Crystal & Functional & Result \\
\hline
orthorhombic SrNbO3(100)/rhombohedral CdCN2(11-20) junction & r2SCAN+rVV10 & minimum interfacial distance 2.10 Å; potential step due to the interface dipole -1.28 eV \\
α-V3S(110)/tetragonal AgInS2(110) junction & r2SCAN+rVV10 & minimum interfacial distance 2.28 Å; potential step due to the interface dipole -1.48 eV \\
bcc Ta(110)/tetragonal PbClF(001) junction & r2SCAN+rVV10 & minimum interfacial distance 2.51 Å; potential step due to the interface dipole 0.59 eV \\
Fd-3m LiZn(111) on Cm AlGa3N4(010) [wurtzite (11-20)] & r2SCAN+rVV10 & minimum interfacial distance 1.82 Å; potential step due to the interface dipole -1.61 eV \\
monoclinic Co2Al9(001)/h-YInO3(10-10) junction & r2SCAN+rVV10 & minimum interfacial distance 1.76 Å; potential step due to the interface dipole 1.64 eV \\
I4/mcm Fe2B(001) on Pna21 ZnSiN2(010) & r2SCAN+rVV10 & minimum interfacial distance 1.45 Å; potential step due to the interface dipole 1.29 eV \\
rock-salt InTe(111)/rhombohedral RbNdSe2(0001) junction & r2SCAN+rVV10 & minimum interfacial distance 3.78 Å; potential step due to the interface dipole 2.87 eV \\
tetragonal W5Si3(100)/orthorhombic AlGaN2(010) [wurtzite (10-10)] junction & r2SCAN+rVV10 & minimum interfacial distance 1.91 Å; potential step due to the interface dipole 0.11 eV \\
tetragonal Ti3Ge(110)/monoclinic Lu2WO6(101) junction & r2SCAN+rVV10 & minimum interfacial distance 1.91 Å; potential step due to the interface dipole -0.70 eV \\
tetragonal Ir3Si(001)/hexagonal BN(0001) junction & r2SCAN+rVV10 & minimum interfacial distance 3.06 Å; potential step due to the interface dipole 1.04 eV \\
bcc Nb(100)/HfO2(010) [Pbca] junction & r2SCAN+rVV10 & minimum interfacial distance 2.10 Å; potential step due to the interface dipole -0.08 eV \\
orthorhombic YGe(010)/cubic BaZrO3(110) junction & r2SCAN+rVV10 & minimum interfacial distance 2.14 Å; potential step due to the interface dipole -0.35 eV \\
I4/mcm Nb5Si3(110) on P212121 BaGeO3(001) & r2SCAN+rVV10 & minimum interfacial distance 2.13 Å; potential step due to the interface dipole 2.72 eV \\
tetragonal TiAl(110)/cubic MgAl2O4(100) junction & r2SCAN+rVV10 & minimum interfacial distance 1.86 Å \\
hexagonal Hf(10-11)/tetragonal AlInP2(100) [zincblende (110)] junction & r2SCAN+rVV10 & minimum interfacial distance 2.69 Å; potential step due to the interface dipole -0.26 eV \\
I4/m Ti5Te4(100) on Fm-3m ZrO2(110) & r2SCAN+rVV10 & minimum interfacial distance 1.95 Å; potential step due to the interface dipole 1.90 eV \\
monoclinic HfTe3(001)/tetragonal Ga2Te5(121) junction & r2SCAN+rVV10 & minimum interfacial distance 3.60 Å; potential step due to the interface dipole -0.20 eV \\
Pm-3m HoHg(100) on R-3m BaTiF6(10-10) & r2SCAN+rVV10 & minimum interfacial distance 2.17 Å; potential step due to the interface dipole -1.07 eV \\
CsCl-type YbIn(110)/cubic C(110) junction & r2SCAN+rVV10 & minimum interfacial distance 2.27 Å \\
tetragonal Nb5Si3(100)/monoclinic Y2Si2O7(110) junction & r2SCAN+rVV10 & minimum interfacial distance 2.08 Å; potential step due to the interface dipole 0.75 eV \\
δ-NbN(100)/orthorhombic BaTiO3(100) junction & r2SCAN+rVV10 & minimum interfacial distance 2.06 Å; potential step due to the interface dipole -1.16 eV \\
cubic YPt3(111)/trigonal SnS2(0001) junction & r2SCAN+rVV10 & minimum interfacial distance 2.33 Å; potential step due to the interface dipole -1.10 eV \\
R-3c LaCuO3(10-14) on R-3m Sb2Te3(0001) & r2SCAN+rVV10 & minimum interfacial distance 1.99 Å; potential step due to the interface dipole 1.26 eV \\
δ-Ni2Si(100)/cubic C(110) junction & r2SCAN+rVV10 & minimum interfacial distance 1.96 Å \\